[PET-OMat-S (machine-learned potential)] Sc₄AsTe₄ (No. 12): bulk modulus = 48 GPa
[PET-OMat-S (machine-learned potential)] RhNi3Al4 (P4/mmm): bulk modulus = 165 GPa
[PET-OMat-S (machine-learned potential)] Sc₂IrPt₃ (No. 166): bulk modulus = 185 GPa
[r²SCAN] Sc₃Ag₃Te₂Se₄ (No. 12): bulk modulus = 63 GPa
[PET-OMat-S (machine-learned potential)] V₆Cu₃Ag (No. 38): bulk modulus = 157 GPa
[GGA-PBEsol] Mg₂Cd₂HgS₅ (No. 8): bulk modulus = 59 GPa
[MACE-MPA-0 (machine-learned potential)] Sn₅GeSe₆ (No. 12): bulk modulus = 48 GPa
[GGA-PBEsol] BaSrPdAl (R3m): bulk modulus = 20 GPa